crystal, symmetry, system, theory, computed electronic band gap [eV]
VNb2N3, P-6m2, biaxially strained by +1.2% in the (0001) plane, r²SCAN, 0.00